Calculated properties

* triclinic Ag$_3$Cu$_3$P$_2$S$_8$ in P1: r²SCANh net magnetic moment μ 0.00 Bohr magnetons per atom
* ScFeB4 in Pbam: r2SCAN meta-GGA net magnetic moment μ 0.00 Bohr magnetons per atom
* monoclinic Ba-Rh-Bi compound BaRhBi in C2/m: DFT (PBEsol) net magnetic moment μ 0.00 Bohr magnetons per atom
* monoclinic BaSrLuBiO$_6$ in Pc: HSE06 hybrid DFT net magnetic moment μ 0.00 Bohr magnetons per atom
* X2-Y2SiO5 in C2/c: HSE06 hybrid DFT net magnetic moment μ 0.00 Bohr magnetons per atom
* monoclinic Mo-Al compound Mo$_3$Al$_8$ in C2/m: r2SCAN meta-GGA net magnetic moment μ 0.00 Bohr magnetons per atom
* Ag3ZnIn in P213: r2SCAN meta-GGA net magnetic moment μ 0.00 Bohr magnetons per atom
* tetragonal Ca$_2$AlO$_4$ (calcium aluminum oxide) in I4/mmm: r2SCAN meta-GGA net magnetic moment μ 0.14 Bohr magnetons per atom
* monoclinic CaHfGeO$_5$ in C2/c: r2SCAN meta-GGA net magnetic moment μ 0.00 Bohr magnetons per atom
* rhombohedral AgBiTe$_2$ (silver bismuth ditelluride) in R-3m: r2SCAN meta-GGA net magnetic moment μ 0.00 Bohr magnetons per atom
* tetragonal Co-Ir compound CoIr$_3$ in I4/mmm: DFT (PBEsol) net magnetic moment μ 0.00 Bohr magnetons per atom
* tetragonal Zn$_2$SiS$_4$ in I-4: r2SCAN meta-GGA net magnetic moment μ 0.00 Bohr magnetons per atom
* MgZn7Se8 in F-43m: HSE06 hybrid DFT net magnetic moment μ 0.00 Bohr magnetons per atom
* tetragonal Co-Zn compound Co$_3$Zn$_5$ in P4/mmm: r2SCAN meta-GGA net magnetic moment μ 0.58 Bohr magnetons per atom
* monoclinic Sc$_2$Zr$_2$N$_3$ (scandium zirconium nitride) in C2/m: r2SCAN meta-GGA net magnetic moment μ 0.00 Bohr magnetons per atom
* cubic RaSiO$_3$ in Pm-3m: r2SCAN meta-GGA net magnetic moment μ 0.00 Bohr magnetons per atom
* xenotime-type dysprosium orthoarsenate: r²SCANh (remark: 4f moments left out) net magnetic moment μ 0.00 Bohr magnetons per atom
* Ag6ZnSn in Amm2: r2SCAN meta-GGA net magnetic moment μ 0.00 Bohr magnetons per atom
* rhombohedral Lu$_2$(CN$_2$)$_3$ (lutetium carbodiimide) in R-3c: r2SCAN meta-GGA net magnetic moment μ 0.00 Bohr magnetons per atom
* YPd in Pnma: r2SCAN meta-GGA net magnetic moment μ 0.00 Bohr magnetons per atom
* tetragonal Sr$_2$CuO$_3$Cl in P4/nmm: r²SCAN+U+rVV10 net magnetic moment μ 0.00 Bohr magnetons per atom
* tetragonal CsMg$_4$P$_3$ (cesium magnesium phosphide) in P4/mmm: HSE06 hybrid DFT net magnetic moment μ 0.00 Bohr magnetons per atom
* orthorhombic SrCrO(BO$_3$) in Pnma: r²SCAN+U (remark: the magnetic order is undecided) net magnetic moment μ 0.00 Bohr magnetons per atom
* monoclinic Ag$_2$SiS$_3$ in P2$_1$/c: r²SCAN+rVV10 net magnetic moment μ 0.00 Bohr magnetons per atom